Calculated properties

compound & system & method & remark & result \\
\hline
Mo(211) + 1.0 S/nm² (adsorbed on the bare surface) & cell area 0.97 nm² & r²SCAN+rVV10 & r2SCAN+rVV10's magnetism here may be an artefact & ⟨q_Bader⟩, added S, CN_Mo = 4 -0.98 e; mean S-Mo bond distance for added S coordinated to 4 Mo 2.527 Å \\
Ge(100)-(2×1) whose dimer atoms each bear one Cl, after 6.3 O per nm² have adsorbed & cell area 1.28 nm² & r²SCAN+rVV10 & a rebuilt layer, which a real surface needn't reach & mean Bader atomic charge qB of added O bonded to 2 neighboring Ge, one or more of them over 0.6 Å higher than the O -1.28 e; mean length of the bonds from added O to its Ge neighbours (2 bonded, one or more over 0.6 Å higher than the O) 1.780 Å \\
rearranged bare β-Si3N4(0001) after chlorine adsorption to a coverage of 9.3 nm⁻² & cell area 1.50 nm² & r²SCAN+rVV10 & a rebuilt layer, which a real surface needn't reach & ⟨q_Bader⟩, added Cl, CN_Si = 1 -0.77 e; mean Cl-Si bond distance for added Cl coordinated to 1 Si 2.029 Å \\
a rearranged form of hydroxylated tetragonal SrTiO3(001), SrO-ended, with OH that bridge two Sr and lattice OH, after adsorbing 5.0 HCl per nm² & 1.21 nm² cell & r²SCAN+rVV10 & a rebuilt layer, which a real surface needn't reach & ⟨q_Bader⟩, added H, CN_O = 1 0.60 e; mean H-O bond distance for added H coordinated to 1 O 0.970 Å \\
bare ZrN(100) following hydrogen adsorption, 2.4 × 10¹⁴ cm⁻² H added & cell area 0.84 nm² & r²SCAN+rVV10 & - & ⟨q_Bader⟩, added H, CN_Zr = 1 -0.62 e; mean H-Zr bond distance for added H coordinated to 1 Zr 1.926 Å \\
Au(111) + 1.1 O/nm² (adsorbed on the bare surface) & cell area 0.87 nm² & r²SCAN+rVV10 & - & mean Bader charge on adsorbed O coordinated to 3 Au at the fcc site -0.82 e; mean oxygen–gold bond length for added oxygen bound to 3 gold atoms in a face-centered cubic hollow site 2.119 Å \\
initially bare α-MoO3(010), after adsorbing 10.8 HBr per nm² & 1.29 nm² cell & r²SCAN+rVV10 & a rebuilt layer, which a real surface needn't reach; the slab may be too thin & ⟨q_Bader⟩, added Br, CN_Mo = 1 -0.30 e; mean Br-Mo bond distance for added Br coordinated to 1 Mo 2.426 Å \\
initially bare Si(111), with adatoms and rest atoms (2×2), after adsorbing 7.8 I per nm² & 1.53 nm² cell & r²SCAN+rVV10 & a rebuilt layer, which a real surface needn't reach & ⟨q_Bader⟩, added I, CN_Si = 1 -0.51 e; mean I-Si bond distance for added I coordinated to 1 Si 2.467 Å \\
initially bare rutile SnO2(110), after adsorbing 0.8 HBr per nm² & 1.29 nm² cell & r²SCAN+rVV10 & sensitive to the slab's thickness & ⟨q_Bader⟩, added H, CN_O = 1 0.62 e; mean H-O bond distance for added H coordinated to 1 O 0.977 Å \\
4H-SiC(000-1) (top C atoms each bonded to one H) after replacing 6.1 H/nm² with I & cell area 0.98 nm² & r²SCAN+rVV10 & on the hexagonally stacked one of this polytype's two terraces & ⟨q_Bader⟩, added I, CN_C = 1 0.04 e; mean I-C bond distance for added I coordinated to 1 C 2.202 Å \\
Nb(110) + 6.5 H/nm² (adsorbed on the bare surface) & cell area 0.92 nm² & r²SCAN+rVV10 & - & ⟨q_Bader⟩, added H, CN_Nb = 3 -0.61 e; mean H-Nb bond distance for added H coordinated to 3 Nb 2.035 Å \\
initially bare CoSi2(111), ending in a Si-Co-Si trilayer, after adsorbing 16.4 O per nm² & 1.10 nm² cell & r²SCAN+rVV10 & a rebuilt layer, which a real surface needn't reach; the slab may be too thin & ⟨q_Bader⟩, added O, CN_Si = 2 -1.67 e; mean O-Si bond distance for added O coordinated to 2 Si 1.621 Å \\
(010)-oriented NiSi (Pnma axes, b shortest) with 7.1 oxygen atoms per square nanometer adsorbed on its previously bare surface & cell area 1.13 nm² & r²SCAN+rVV10 & a rebuilt layer, which a real surface needn't reach; the starting surface has a lower form & ⟨q_Bader⟩, added O, CN_Si = 2 -1.66 e; mean O-Si bond distance for added O coordinated to 2 Si 1.651 Å \\